Cr$_{2}$W$_{3}$N$_{5}$ [P-6m2, no. 187], vanadium incorporated on the tungsten sublattice (site 2 of 2), 1 in every 12 substituted | BEEF-vdW | density of states within about 0.4 eV of the Fermi energy 0.752 states/eV per atom
IrBaSO [P2$_{1}$/m, no. 11] | mBEEF | density of states within about 0.4 eV of the Fermi energy 0.361 states/eV per atom
V3W3N4 [P4mm], neutral N vacancy (site 1 of 4), 40-atom cell | r²SCAN+SOC | density of states within about 0.4 eV of the Fermi energy 0.495 states/eV per atom
NiIrCaP$_{2}$ [I-4m2, no. 119], $\mathrm{C_{P}}$, 1 in every 10 substituted | DFT-LDA | density of states within about 0.4 eV of the Fermi energy 0.499 states/eV per atom
Nb12Al13Co [Cm], close pair | BEEF-vdW | density of states within about 0.4 eV of the Fermi energy 0.609 states/eV per atom
Hf$_{4}$SiC$_{2}$ [Cmcm, no. 63] | AM05 | density of states within about 0.4 eV of the Fermi energy 0.413 states/eV per atom
Sn$_{2}$Nb$_{2}$ZrHf [I4mm, no. 107], neutral $\mathrm{V_{Hf}}$, 30-atom host supercell | r²SCAN | density of states within about 0.4 eV of the Fermi energy 0.666 states/eV per atom
HfTa5C6 [P4/mmm] | BEEF-vdW | density of states within about 0.4 eV of the Fermi energy 0.299 states/eV per atom